At the r²SCAN+rVV10 level, tetragonal tungsten trioxide (P4/nmm) shows a lowest zone-centre optical mode frequency of -165 cm-1 and a top of the phonon spectrum at Γ with the LO–TO correction applied of 1063 cm-1. At the r²SCAN+rVV10 level, ordered AgTe1.5S0.5 (P-3m1) shows a D_calc of 7.19 g/cm^3, a decomposition energy ΔEd (compound minus competing phases) of 54 meV atom⁻¹, a cohesive energy per atom of 2.82 eV per atom and a Fermi-level density of states of 0.21 per eV per atom. According to DFT-r2SCAN, RaSr4 (I4/m) has a logarithmic average phonon frequency ω_log in r2SCAN of 4.9 meV and a λ⟨ω²⟩ (r2SCAN) of 9 meV². According to DFT-HSE06, SnGeTe2 (P21/m) has a calculated direct band gap of 0.77 eV. At the DFT-r2SCAN level, BaAlSn (P3m1) shows a magnetic moment of 0.0 μ_B/atom. At the DFT-HSE06 level, HgAs2O6 (P-31m) shows a calculated energy band gap of 2.7 eV. According to isotropic Eliashberg theory in PBEsol, Au2TlPb3 (P-4m2) has a superconducting Tc within the isotropic approximation to Eliashberg theory of 2.3 K. According to optB86b-vdW, TaTe3 (P21/m) has a formation energy per atom of -0.2 eV per atom. At the DFT-PBEsol level, Zr3Nb2Si3N (P63/mcm) shows an average linear CTE at 300 K from full quasi-harmonic PBEsol calculations of 6.6 ppm/K and a PBEsol percentage of the other modes' thermal expansion cancelled at 300 K by phonons that stiffen on expansion of 0.0 %. According to DFT-r2SCAN, Os3Be (P63/mmc) has a volume of 13 Å³ per atom. According to DFT-r2SCAN, vanadium dioxyfluoride (Pc) has a volume of 13 Å³ per atom. At the DFT-r2SCAN level, Mg2CdSb2 (P3m1) shows a volume of 26 Å³ per atom.